Computed values

compound & space group & theory & long-time d-shell moment in the paramagnet (maximum over sites) [Bohr magnetons] & max. d-shell μ$_{inst}$ [Bohr magnetons] \\
\hline
HfO$_{6}$V$_{3}$ & R$\bar{3}$, No. 148 & PBEsol+DMFT & 0.070 & 1.621 \\